Simulation summary

VNiRh2 [P4/mmm]
functional: r²SCAN
formation energy from the elements: -0.35 eV per atom